Relaxed structures from a DFT study of C on As's site at the Ga core of the Frank partial of vacancy type in GaAs (F-43m)

They can include metastable forms and reference structures, such as a clean host or a free molecule. Learned potentials proposed many of the starting structures, and made any amorphous part.

The defect in the dipole's cell (As307CGa308, charge +1), relaxed in r2SCAN:
616
Lattice="21.3215 -21.2769 -1.8854 20.0624 21.2769 1.9412 0 0 16.0337" pbc="T T T"
Ga 26.283 -11.036 0.029
As 26.283 -8.576 0.036
Ga 28.521 -7.589 0.013
As 33.064 -7.44 0.033
Ga 7.866 -6.64 0.04
Ga 35.274 -6.254 0.049
As 28.488 -5.177 0.038
Ga 24.007 -4.532 0.046
As 7.916 -4.171 0.029
Ga 30.54 -3.857 0.035
As 35.275 -3.731 0.047
Ga 10.28 -3.616 -0.032
Ga 3.353 -2.958 0.026
Ga 26.366 -1.177 0.011
As 3.495 -0.472 0.039
As 37.701 -0.357 0.045
As 19.104 -18.346 0.086
Ga 21.491 -17.583 0.09
As 21.581 -15.119 0.07
Ga 23.937 -14.338 0.058
Ga 16.941 -14.109 0.075
As 23.966 -11.874 0.051
As 16.997 -11.642 0.069
Ga 19.344 -10.953 0.065
Ga 12.432 -10.408 0.075
As 19.377 -8.502 0.065
As 12.446 -7.95 0.089
Ga 21.699 -7.753 0.055
Ga 14.818 -7.392 0.061
As 21.708 -5.308 0.059
As 14.852 -4.959 0.065
Ga 17.201 -4.325 0.074
Ga 37.636 -2.852 0.051
As 24.114 -2.1 0.058
As 17.261 -1.907 0.099
Ga 29.484 -1.68 0.113
Ga 19.58 -1.168 0.083
Ga 12.709 -0.593 0.099
As 26.415 1.193 0.148
Ga 14.967 2.121 0.221
As 12.612 1.739 0.873
Ga 9.47 7.576 1.787
As 7.359 6.188 1.937
As 14.094 7.665 1.925
As 9.528 10.037 1.876
As 16.308 11.029 1.949
Ga 11.68 11.341 1.913
Ga 27.458 -14.287 2.033
As 27.471 -11.783 2.04
Ga 29.68 -10.612 2.015
As 29.748 -8.146 2.032
Ga 25.145 -7.758 2.043
Ga 31.879 -6.777 2.041
As 25.147 -5.304 2.047
Ga 27.386 -4.333 2.042
As 31.873 -4.253 2.04
As 4.505 -3.836 2.029
Ga 6.894 -3.166 2.032
Ga 34.053 -2.924 2.045
As 7.174 -0.652 2.022
As 34.045 -0.306 2.039
Ga 4.812 0.317 2.018
Ga 38.945 0.451 2.047
Ga 31.829 0.975 2.041
As 4.97 2.819 2.007
As 32.15 3.458 2.014
Ga 7.377 3.608 2.016
Ga 34.532 4.02 2.019
As 18.548 4.523 2.049
Ga 27.645 4.94 2.015
Ga 20.841 5.298 2.036
As 34.645 6.509 2.009
As 27.723 7.37 1.992
As 20.852 7.738 1.993
Ga 30.104 7.856 2.002
Ga 23.169 8.471 1.993
Ga 16.343 8.587 1.964
As 30.124 10.317 1.995
As 23.19 10.917 1.977
Ga 25.528 11.603 1.981
Ga 18.616 11.866 1.962
As 25.563 14.051 1.972
As 18.637 14.321 1.951
Ga 20.978 15.101 1.962
As 21.044 17.561 1.954
As 22.679 -18.409 2.099
Ga 17.935 -17.496 2.088
As 25.117 -15.147 2.065
As 18.06 -15.016 2.078
Ga 20.421 -14.28 2.076
As 20.477 -11.815 2.068
As 13.537 -11.353 2.068
Ga 22.812 -11.044 2.057
Ga 15.893 -10.727 2.072
As 22.838 -8.583 2.056
As 15.92 -8.273 2.075
As 8.96 -7.567 2.052
Ga 18.27 -7.625 2.07
Ga 11.311 -6.962 2.063
As 18.301 -5.187 2.078
As 11.327 -4.478 2.07
Ga 20.618 -4.447 2.068
Ga 13.739 -4.114 2.07
As 20.712 -2.013 2.074
As 27.699 -1.887 2.06
As 13.713 -1.718 2.08
Ga 23.019 -1.22 2.08
Ga 16.093 -1.072 2.087
As 23.114 1.197 2.093
As 16.27 1.32 2.098
Ga 18.54 2.093 2.067
As 25.336 4.26 2.069
Ga 13.998 5.269 2.129
Ga 25.52 1.826 2.423
As 11.573 4.751 2.537
As 12.755 1.502 3.39
As 10.85 6.89 3.662
Ga 12.897 8.286 3.908
As 12.89 10.723 3.924
As 15.146 14.254 3.942
As 17.5 17.597 3.945
As 19.965 20.874 3.945
Ga 26.271 -11.035 4.044
As 26.276 -8.574 4.048
As 12.446 -7.942 4.043
Ga 28.501 -7.56 4.026
As 33.069 -7.453 4.043
As 28.481 -5.158 4.04
Ga 30.543 -3.86 4.044
As 35.275 -3.732 4.047
Ga 3.353 -2.961 4.025
Ga 29.519 -1.668 4.002
As 3.501 -0.477 3.998
As 37.699 -0.356 4.049
Ga 1.16 0.394 3.993
Ga 35.346 0.51 4.029
As 30.397 0.564 4.012
Ga 21.882 1.997 4.044
Ga 15.052 2.117 4.033
As 8.559 2.615 4.045
As 35.615 3.041 4.024
Ga 3.749 3.651 3.993
As 28.697 4.056 4.012
As 21.935 4.441 4.038
Ga 31.086 4.43 4.025
Ga 24.251 5.183 4.036
Ga 17.441 5.348 4.049
As 31.187 6.901 4.009
Ga 33.555 7.457 4.014
As 24.277 7.615 3.997
As 17.443 7.781 3.988
Ga 26.613 8.277 3.978
Ga 19.743 8.585 3.997
As 26.642 10.712 3.98
As 19.751 11.033 3.974
Ga 29.018 11.248 3.995
Ga 15.134 11.777 3.952
Ga 22.079 11.791 3.98
As 22.121 14.248 3.969
Ga 24.473 14.967 3.979
Ga 17.467 15.129 3.954
Ga 19.87 18.397 3.954
As 19.105 -18.347 4.096
Ga 21.492 -17.586 4.103
As 21.579 -15.122 4.082
Ga 23.935 -14.342 4.073
Ga 16.941 -14.11 4.078
As 23.959 -11.876 4.063
As 17.002 -11.642 4.073
Ga 19.35 -10.946 4.072
Ga 12.435 -10.4 4.056
As 19.388 -8.492 4.071
Ga 21.713 -7.735 4.061
Ga 14.814 -7.374 4.085
Ga 7.858 -6.637 4.056
Ga 35.275 -6.256 4.056
As 21.739 -5.282 4.066
As 14.839 -4.936 4.097
Ga 24.046 -4.486 4.054
Ga 17.194 -4.325 4.081
As 7.902 -4.164 4.061
Ga 37.635 -2.851 4.059
As 24.2 -2.042 4.061
As 17.255 -1.906 4.074
Ga 19.572 -1.165 4.062
Ga 12.714 -0.784 4.138
Ga 26.364 -0.826 4.07
Ga 8.249 0.113 4.147
C 26.375 1.141 4.113
As 19.575 1.264 4.096
As 15.176 4.512 4.091
Ga 10.27 -3.641 4.177
Ga 11.034 3.095 4.253
Ga 28.235 1.746 4.662
As 10.357 -1.222 4.816
Ga 25.362 1.787 5.756
Ga 9.557 7.333 5.786
As 9.594 9.886 5.832
As 7.348 6.15 5.9
As 13.997 7.532 5.942
Ga 11.68 11.319 5.926
Ga 27.492 -14.309 6.046
As 27.485 -11.799 6.035
Ga 29.709 -10.657 5.956
As 29.761 -8.175 6.002
Ga 31.877 -6.775 6.039
Ga 27.383 -4.332 6.036
As 31.872 -4.249 6.049
As 4.469 -3.852 6.038
Ga 34.061 -2.934 6.046
As 27.718 -1.894 6.026
Ga 22.991 -1.245 6.039
As 34.076 -0.326 6.025
Ga 4.665 0.338 6.028
Ga 31.86 0.885 5.989
As 23.02 1.174 6.021
As 4.953 2.821 5.997
As 32.148 3.41 6.015
Ga 7.377 3.601 6.016
Ga 34.521 4.015 6.023
As 25.359 4.258 5.989
Ga 27.661 5.046 5.983
Ga 20.824 5.285 6.034
As 34.644 6.504 6.019
As 27.709 7.447 5.995
As 20.863 7.729 5.997
Ga 30.104 7.87 6.004
Ga 16.256 8.519 5.982
Ga 23.178 8.47 6
As 30.129 10.328 6.001
As 23.192 10.914 5.987
As 16.284 10.982 5.962
Ga 25.534 11.582 5.991
Ga 18.595 11.843 5.974
As 25.562 14.036 5.986
As 18.627 14.305 5.961
Ga 20.971 15.092 5.969
As 21.042 17.555 5.959
As 22.691 -18.408 6.11
Ga 17.93 -17.495 6.095
As 25.135 -15.148 6.073
As 18.055 -15.015 6.085
Ga 20.416 -14.28 6.083
As 20.474 -11.815 6.076
As 13.533 -11.323 6.074
Ga 22.808 -11.042 6.065
Ga 15.897 -10.736 6.077
As 22.836 -8.582 6.065
As 15.923 -8.289 6.076
Ga 25.141 -7.755 6.05
As 8.972 -7.578 6.058
Ga 18.27 -7.629 6.076
Ga 11.358 -7.095 6.075
As 25.145 -5.303 6.059
As 18.295 -5.194 6.08
As 11.412 -4.666 6.084
Ga 20.611 -4.456 6.066
Ga 13.748 -4.01 6.103
Ga 6.836 -3.168 6.062
As 20.678 -2.025 6.071
As 13.862 -1.565 6.146
Ga 16.214 -1.03 6.093
As 6.925 -0.637 6.082
Ga 38.953 0.449 6.054
As 16.07 1.372 6.14
Ga 18.406 2.107 6.084
As 18.519 4.534 6.072
Ga 13.902 5.081 6.078
As 12.114 3.436 6.389
Ga 28.556 1.807 7.157
As 10.387 -1.186 7.345
As 10.704 6.869 7.843
Ga 12.83 8.207 7.939
As 12.872 10.674 7.936
Ga 26.283 -11.036 8.043
As 26.283 -8.577 8.048
Ga 28.522 -7.59 8.017
As 33.063 -7.44 8.049
As 28.49 -5.178 8.028
As 7.916 -4.172 8.046
Ga 10.28 -3.617 7.985
Ga 3.352 -2.958 8.044
Ga 29.491 -1.675 7.964
Ga 8.335 0.207 7.963
Ga 1.157 0.396 8.031
As 30.49 0.512 8
Ga 35.333 0.512 8.039
As 26.352 1.171 7.968
As 19.61 1.259 8.045
Ga 21.922 2.009 8.03
As 8.589 2.824 8.044
As 35.61 3.04 8.028
Ga 3.769 3.651 8.002
As 28.725 4.094 7.966
As 21.937 4.442 8.035
Ga 31.11 4.466 8
Ga 24.255 5.135 7.981
As 31.204 6.928 8.009
Ga 33.566 7.484 8.018
As 24.282 7.581 7.996
As 17.453 7.779 7.984
Ga 26.615 8.257 8.019
Ga 19.749 8.579 7.991
As 26.639 10.695 8.004
As 19.752 11.027 7.979
Ga 29.011 11.241 8.004
Ga 15.113 11.762 7.957
Ga 22.078 11.786 7.987
As 15.14 14.247 7.95
As 22.112 14.241 7.977
Ga 24.46 14.956 7.984
Ga 17.463 15.127 7.961
As 17.502 17.598 7.952
Ga 19.877 18.398 7.962
As 19.989 20.877 7.952
As 19.102 -18.346 8.101
Ga 21.49 -17.583 8.105
As 21.58 -15.119 8.086
Ga 23.937 -14.339 8.074
Ga 16.942 -14.109 8.09
As 23.965 -11.874 8.065
As 16.997 -11.642 8.085
Ga 19.344 -10.954 8.081
Ga 12.431 -10.409 8.091
As 19.375 -8.503 8.081
As 12.445 -7.951 8.104
Ga 21.697 -7.757 8.071
Ga 14.817 -7.392 8.076
Ga 7.865 -6.643 8.056
Ga 35.272 -6.252 8.064
As 21.704 -5.312 8.074
As 14.85 -4.959 8.08
Ga 24.002 -4.539 8.062
Ga 17.199 -4.326 8.086
Ga 30.539 -3.853 8.055
As 35.271 -3.728 8.059
Ga 37.633 -2.85 8.066
As 24.104 -2.11 8.056
As 17.258 -1.908 8.11
Ga 19.576 -1.17 8.085
Ga 26.359 -1.195 8.056
Ga 12.71 -0.592 8.117
As 3.495 -0.473 8.056
As 37.691 -0.355 8.054
As 15.121 4.526 8.121
Ga 17.4 5.349 8.081
Ga 14.971 2.121 8.24
Ga 10.733 4.361 8.161
As 12.617 1.738 8.896
Ga 9.471 7.575 9.803
As 14.096 7.663 9.943
As 9.528 10.037 9.891
Ga 11.68 11.341 9.93
Ga 27.457 -14.287 10.049
Ga 29.678 -10.611 10.028
As 29.745 -8.144 10.042
Ga 27.392 -4.378 10.044
As 4.505 -3.838 10.045
Ga 6.894 -3.168 10.049
As 7.173 -0.653 10.039
As 34.048 -0.303 10.042
Ga 4.811 0.317 10.035
Ga 31.845 0.988 10.012
Ga 25.301 1.936 10.029
As 4.97 2.819 10.024
As 32.146 3.47 10.021
Ga 7.378 3.608 10.033
Ga 34.533 4.022 10.03
As 25.31 4.345 10.033
Ga 27.659 4.898 10.004
Ga 20.843 5.294 10.04
As 7.359 6.188 9.954
As 34.647 6.511 10.024
As 27.728 7.341 10.007
As 20.855 7.734 10.007
Ga 30.104 7.855 10.016
Ga 23.175 8.455 9.999
Ga 16.345 8.585 9.982
As 30.123 10.315 10.011
As 23.194 10.904 9.991
As 16.309 11.027 9.967
Ga 25.53 11.597 9.997
Ga 18.617 11.863 9.98
As 25.563 14.046 9.989
As 18.637 14.319 9.97
Ga 20.979 15.098 9.981
As 21.044 17.559 9.972
As 22.678 -18.409 10.115
Ga 17.933 -17.497 10.104
As 25.116 -15.147 10.081
As 18.059 -15.017 10.094
Ga 20.42 -14.283 10.092
As 20.475 -11.819 10.084
As 27.47 -11.782 10.055
As 13.544 -11.342 10.085
Ga 22.811 -11.049 10.072
Ga 15.898 -10.723 10.089
As 22.835 -8.591 10.072
As 15.92 -8.271 10.092
Ga 25.142 -7.769 10.057
As 8.96 -7.568 10.068
Ga 18.269 -7.627 10.086
Ga 11.311 -6.963 10.079
Ga 31.877 -6.777 10.056
As 25.14 -5.318 10.063
As 18.293 -5.19 10.093
As 11.328 -4.478 10.086
Ga 20.608 -4.456 10.08
As 31.872 -4.252 10.054
Ga 13.74 -4.114 10.086
Ga 34.051 -2.924 10.057
As 20.693 -2.021 10.085
As 27.727 -1.95 10.054
As 13.716 -1.718 10.097
Ga 23.002 -1.251 10.066
Ga 16.096 -1.072 10.103
Ga 38.94 0.452 10.057
As 22.994 1.174 10.068
As 16.283 1.319 10.111
Ga 18.558 2.09 10.076
As 18.552 4.52 10.062
Ga 14.001 5.267 10.148
As 11.576 4.75 10.555
As 12.767 1.502 11.412
As 10.85 6.89 11.679
Ga 12.897 8.286 11.925
As 12.889 10.723 11.941
Ga 28.502 -7.574 12.044
Ga 3.352 -2.961 12.041
Ga 29.513 -1.686 12.032
As 3.499 -0.477 12.013
Ga 1.157 0.395 12.007
As 30.53 0.495 12.042
Ga 35.35 0.514 12.04
As 35.611 3.044 12.039
Ga 3.748 3.651 12.009
As 28.736 4.105 12.045
Ga 31.123 4.467 12.044
As 31.209 6.929 12.026
Ga 33.574 7.472 12.032
As 24.281 7.609 12.016
As 17.448 7.777 12.005
Ga 26.621 8.263 11.991
Ga 19.748 8.579 12.015
As 26.645 10.702 11.995
As 19.753 11.028 11.991
Ga 29.019 11.247 12.011
Ga 15.133 11.777 11.968
Ga 22.084 11.778 11.997
As 22.123 14.24 11.986
As 15.144 14.255 11.957
Ga 24.473 14.965 11.994
Ga 17.466 15.13 11.97
As 17.499 17.598 11.959
Ga 19.869 18.397 11.969
As 19.962 20.874 11.959
As 19.103 -18.347 12.113
Ga 21.491 -17.587 12.119
As 21.578 -15.123 12.1
Ga 23.934 -14.344 12.09
Ga 16.942 -14.114 12.096
As 23.957 -11.879 12.08
As 16.998 -11.647 12.09
Ga 19.345 -10.956 12.089
Ga 26.27 -11.039 12.061
Ga 12.439 -10.395 12.074
As 26.274 -8.579 12.065
As 19.376 -8.506 12.089
As 12.448 -7.939 12.061
Ga 21.699 -7.76 12.078
As 33.065 -7.451 12.059
Ga 14.815 -7.373 12.102
Ga 7.859 -6.638 12.073
Ga 35.273 -6.256 12.071
As 21.706 -5.315 12.083
As 28.481 -5.176 12.057
As 14.84 -4.935 12.114
Ga 24.006 -4.547 12.07
Ga 17.193 -4.324 12.099
As 7.903 -4.164 12.078
Ga 30.543 -3.874 12.061
As 35.274 -3.732 12.06
Ga 37.635 -2.851 12.074
As 24.101 -2.115 12.078
As 17.255 -1.906 12.092
Ga 19.573 -1.167 12.082
Ga 26.36 -1.224 12.064
As 37.701 -0.355 12.062
As 26.389 1.155 12.081
As 19.582 1.262 12.119
Ga 21.884 2.013 12.083
Ga 15.069 2.116 12.052
As 8.562 2.615 12.062
As 21.928 4.446 12.058
As 15.182 4.511 12.109
Ga 24.237 5.177 12.059
Ga 17.449 5.344 12.068
Ga 10.272 -3.641 12.193
Ga 12.718 -0.784 12.156
Ga 8.25 0.113 12.163
Ga 11.039 3.094 12.27
As 10.359 -1.222 12.831
Ga 28.608 1.818 12.828
Ga 9.555 7.337 13.802
As 9.59 9.891 13.849
As 7.347 6.152 13.916
Ga 11.678 11.321 13.942
Ga 29.708 -10.655 13.977
As 29.758 -8.172 14.027
Ga 4.665 0.338 14.043
Ga 31.93 0.862 14.044
As 4.953 2.821 14.013
As 32.151 3.404 14.038
Ga 7.378 3.601 14.032
Ga 34.522 4.013 14.045
Ga 27.686 5.054 14.032
As 34.646 6.503 14.038
As 13.997 7.533 13.958
As 27.715 7.455 14.019
As 20.867 7.726 14.019
Ga 30.112 7.877 14.026
Ga 16.257 8.519 13.997
Ga 23.186 8.453 14.031
As 30.132 10.333 14.019
As 23.196 10.902 14.008
As 16.284 10.982 13.977
Ga 25.535 11.58 14.004
Ga 18.596 11.842 13.989
As 25.562 14.035 14.001
As 18.627 14.305 13.976
Ga 20.971 15.091 13.983
As 21.042 17.555 13.974
As 22.69 -18.408 14.127
Ga 17.931 -17.496 14.114
As 25.135 -15.148 14.091
As 18.055 -15.016 14.104
Ga 20.416 -14.282 14.101
Ga 27.492 -14.308 14.064
As 20.473 -11.818 14.095
As 27.485 -11.799 14.054
As 13.535 -11.32 14.092
Ga 22.807 -11.046 14.084
Ga 15.898 -10.735 14.095
As 22.833 -8.588 14.084
As 15.922 -8.289 14.094
Ga 25.139 -7.763 14.07
As 8.973 -7.576 14.075
Ga 18.269 -7.63 14.094
Ga 11.36 -7.093 14.093
Ga 31.876 -6.775 14.058
As 25.14 -5.312 14.076
As 18.291 -5.195 14.1
As 11.414 -4.664 14.101
Ga 20.607 -4.459 14.089
Ga 27.391 -4.369 14.066
As 31.873 -4.247 14.067
Ga 13.751 -4.009 14.122
As 4.469 -3.851 14.054
Ga 6.836 -3.167 14.078
Ga 34.07 -2.942 14.067
As 20.671 -2.026 14.095
As 27.745 -1.944 14.059
Ga 22.986 -1.258 14.088
Ga 16.218 -1.03 14.114
As 6.925 -0.637 14.098
As 34.124 -0.337 14.057
Ga 38.952 0.449 14.071
As 22.971 1.168 14.091
Ga 25.255 1.91 14.129
Ga 18.425 2.105 14.119
As 25.356 4.337 14.055
As 18.525 4.532 14.095
Ga 13.906 5.081 14.094
Ga 20.829 5.284 14.068
As 13.866 -1.565 14.165
As 16.084 1.373 14.163
As 12.115 3.439 14.407
Ga 28.6 1.815 15.306
As 10.387 -1.186 15.36
As 10.703 6.873 15.859
Ga 8.335 0.208 15.979
Ga 1.157 0.396 16.048
As 30.534 0.488 16.043
Ga 3.769 3.651 16.019
As 28.737 4.125 16.024
Ga 31.125 4.469 16.03
As 31.21 6.932 16.029
Ga 33.571 7.488 16.037
As 24.284 7.578 16.045
As 17.452 7.781 16
Ga 12.829 8.209 15.954
Ga 26.612 8.27 16.038
Ga 19.749 8.581 16.01
As 12.872 10.676 15.951
As 26.638 10.704 16.02
As 19.752 11.028 15.995
Ga 29.013 11.243 16.023
Ga 15.113 11.762 15.972
Ga 22.078 11.787 16.002
As 15.139 14.248 15.965
As 22.112 14.242 15.992
Ga 24.46 14.956 15.998
Ga 17.463 15.127 15.977
As 17.501 17.599 15.968
Ga 19.876 18.399 15.977
As 19.988 20.877 15.968
Ga 35.348 0.511 16.077
As 19.621 1.261 16.095
Ga 21.939 2.006 16.126
As 8.588 2.825 16.061
As 35.612 3.039 16.051
As 21.941 4.441 16.071
As 15.121 4.527 16.138
Ga 24.261 5.129 16.078
Ga 17.4 5.351 16.101
Ga 10.731 4.364 16.177
